With HSE06 fit to orders, Monte Carlo, we obtain for VSCl in P2_1/m, no. 11 (transition: either) a magnetic ordering temperature T_ord (total-energy mapping, HSE06) of 108 K.